With HSE06, we obtain for LaYAl2O6 (P4/mmm) (remark: doubtful: it includes the strain energy of another functional's geometry) an energy of mixing ΔE<sub>mix</sub> (reference states: LaAlO<sub>3</sub> and YAlO<sub>3</sub>, both in space group Pm-3m) of 5.227 meV per atom.
Calculations on LaY<sub>3</sub>Al<sub>4</sub>O<sub>12</sub> (#229) with LDA (remark: doubtful: it includes the strain energy of another functional's geometry) yield an energy of mixing ΔE<sub>mix</sub> (reference states: LaAlO<sub>3</sub> and YAlO<sub>3</sub>, both in space group Pm-3m) of 4.685 meV per atom.